Calculated properties

Calculations on BF$_{24}$P$_7$Pt$_2$ [R3m, No. 160] with HSE06 with spin-orbit coupling yield a CBM spin splitting (HSE06) of 0.000 meV, a HSE06 k-linear spin-splitting coefficient at the CBM of 0.01 eV Å, a Rashba contribution to the spin texture at the conduction band edge (HSE06) of 0.00 %, a ΔE$_{valley}$ (VBM, HSE06) of 0.000 meV and a difference between the minimum direct gap and the fundamental gap (HSE06+SOC) of 0.05 eV.